DFT-r2SCAN predicts that Cl substituting for F (site 1 of 3) in NiBiF5 (C2/c) (1 in 20) (remark: not the ground state) has a calculated widest gap near the Fermi level of 2.550 eV and a calculated gap between filled and empty levels of 2.550 eV.